Computed values

ordered NaBr$_{0.5}$Cl$_{0.5}$ (space group R$\bar{3}$m, rhombohedral)
functional: HSE06
calculated min. direct gap: 5.60 eV

Fe$_{5}$Al$_{3}$ (space group Im$\bar{3}$m, cubic)
functional: r2SCAN
volume: 12.5 Å³ per atom